{"compound": "V_O in a-In-Ga-Zn-O (In:Ga:Zn = 2:3:1)", "system": "number of atoms: 174, sample index: 6, Fermi level: CBM, reference: ½O2", "method": "HSE06 (relaxed in HSE06)", "remark": "a learned potential made the glass; not checked against measurements; a lower path may be missing", "E_f + E_m (lowest formation energy, long-range migration barrier), q = +2 [eV]": 3.94}
{"compound": "V_O in a-In-Ga-O (In:Ga = 2:1)", "system": "number of atoms: 180, sample index: 7, Fermi level: CBM, reference: ½O2", "method": "HSE06 (relaxed in HSE06)", "remark": "a learned potential made the glass; not checked against measurements; corrected for the glass's own relaxation", "E_f + E_m (lowest formation energy, long-range migration barrier), q = +2 [eV]": 2.77}
{"compound": "H_i defect in amorphous In-Ga oxide, cation ratio In:Ga = 1:2", "system": "number of atoms: 180, sample index: 6, Fermi level: CBM, reference: ½H2", "method": "DD-PBE0", "remark": "a learned potential made the glass; the activation energy is too high, to judge by measurements", "E_f + E_m (lowest formation energy, long-range migration barrier), q = +1 [eV]": 0.93}
{"compound": "hydrogen interstitial (H_i) in amorphous InGaZnO4", "system": "number of atoms: 168, sample index: 3, Fermi level: CBM, reference: ½H2", "method": "HSE06", "remark": "a learned potential made the glass; the activation energy is too high, to judge by measurements", "E_f + E_m (lowest formation energy, long-range migration barrier), q = +1 [eV]": 0.30}
{"compound": "interstitial H in amorphous In-Ga-Zn oxide (In:Ga:Zn = 1:3:2)", "system": "168-atom sample no. 5, Fermi level at the conduction band minimum, against ½H2", "method": "HISS", "remark": "a learned potential made the glass; the activation energy is too high, to judge by measurements; the highest saddle's energy is only estimated", "E_f + E_m (lowest formation energy, long-range migration barrier), q = +1 [eV]": 1.12}
{"compound": "an O vacancy in amorphous In-Zn oxide (In:Zn = 2:1)", "system": "168-atom sample no. 4, Fermi level at the conduction band minimum, against ½O2", "method": "HSE06 (relaxed in HSE06)", "remark": "a learned potential made the glass; not checked against measurements", "E_f + E_m (lowest formation energy, long-range migration barrier), q = +2 [eV]": 2.46}
{"compound": "H_i defect in amorphous In-Ga-Zn oxide, cation ratio In:Ga:Zn = 2:1:3", "system": "number of atoms: 162, sample index: 7, Fermi level: CBM, reference: ½H2", "method": "r2SCAN", "remark": "a learned potential made the glass; the activation energy is too high, to judge by measurements", "E_f + E_m (lowest formation energy, long-range migration barrier), q = +1 [eV]": 0.06}
{"compound": "H_i defect in amorphous In-Ga-Zn oxide, cation ratio In:Ga:Zn = 2:1:2", "system": "average over samples, Fermi energy at the conduction band bottom, with respect to ½H2", "method": "DD-PBE0", "remark": "a learned potential made the glass; the activation energy is too high, to judge by measurements", "E_f + E_m (lowest formation energy, long-range migration barrier), q = +1 [eV]": 0.41}